Simulation summary

Sr4Cd3AgIn4 (space group Pm) was studied in r2SCAN, where its formation energy per atom equals -0.5 eV/atom.
As4BeGe2Hg (space group I-42m) was studied in PET-MAD-S 1.6 (machine-learned potential), where its bulk modulus K equals 66 GPa.
As2Se2SnTe2 (space group R3m) was studied in r2SCAN+rVV10, where its frequency of the lowest Γ-point optical mode (negative values denote imaginary frequencies) equals -64.96 cm^-1.
TlHIBr (space group Ima2) was studied in MACE-MPA-0 (machine-learned potential), where its volume equals 34 Å^3/atom.
BrK2O6Y (space group Fm-3m) was studied in PBEsol, where its volume equals 13 Å^3/atom.
Within r2SCAN, Mg2HfTiO6 (space group R3) (-0.75% uniaxial strain along [0001]) (remark: without LO-TO splitting) is found to have an ω_max(Γ) of 775 cm^-1.
Al5Ta (space group Amm2) was studied in WC, where its density of states within about 0.2 eV of the Fermi energy equals 0.365 states/eV per atom.
Al8CaCdO14 (space group C2) (+1.5% uniaxial strain along [010], other dimensions held) was studied in r2SCAN (remark: without LO-TO splitting), where its ω_max(Γ) equals 915 cm^-1.
Within PBEsol+D3, gamma-InSe (+1.5% shear strain between [1-100] and [0001]) is found to have a calculated E_gap of 0.2 eV. In the lab, unstrained InSe (rhombohedral, R3m) shows a band gap of 1.32 eV (indirect).
Within SevenNet-0 (machine-learned potential), HLaS2 (space group P2_1/m) is found to have a volume of 22 Å^3/atom.
Within MS-PBEl, Ba2Br2O2Zn (space group C2/m) is found to have a volume of 26 Å^3/atom.
Within PBEsol, AgCu (space group I41/amd) is found to have a density of states within about 0.2 eV of the Fermi energy of 0.282 states/eV per atom, a mean Fermi velocity ⟨v_F⟩ of 12.08 10⁵ m/s, a G_VRH of 26.26 GPa, a Hill-averaged Young's modulus of 74.10 GPa, an elastic stiffness coefficient c11 of 148.6 GPa and an elastic stiffness coefficient c12 of 142.9 GPa.
Al7N3Sb4 (space group R3) was studied in PET-OMat-S (machine-learned potential), where its elastic stiffness coefficient c44 equals 23.97 GPa, its Poisson's ratio (Voigt–Reuss–Hill average) equals 0.302, its longitudinal sound velocity v_l (polycrystalline) equals 5.387 km/s, its polycrystalline shear wave velocity equals 2.868 km/s and its elastic-constant Debye temperature T_D equals 357.2 K.
Within SevenNet-l3i5 (machine-learned potential), CuGaGe2O6 (space group R3) is found to have a volume of 10 Å^3/atom.
AlLi2S2Se2Tl (space group C2) was studied in HSE06, where its volume equals 23 Å^3/atom.
SrGeN2 (space group I-42d) was studied in r2SCAN+D3(BJ), where its static relative permittivity equals 14.